Simulation summary

crystal	symmetry	method	result	expt.
Ba3In2Te4	P-3m1	r2SCAN+rVV10	volume per atom 39 A^3/atom	-
wurtzite BeTe	-	HSE	calculated minimum direct band gap 3.56 eV; calculated fundamental gap including spin–orbit effects 2.57 eV	BeTe (zinc blende, F-43m): smallest direct gap 4.1 eV (300 K, optical reflection), band gap 2.8 eV (300 K, indirect, optical reflection)